DFT results

Crystal; Space group; Case; Theory; Isomer shift at Sb nuclei (InSb standard) [mm/s]; eQV_zz(Sb) [mm/s]; Electric field gradient Vzz at Sb [×10²¹ V/m²]; Asymmetry parameter of the electric field gradient at Sb
BaNi2Sb2 (barium nickel antimonide); C2/m, monoclinic; Mössbauer signal from 121Sb nuclei; DFT (r2SCAN); 0.66; -9.79; 22.3; 0.33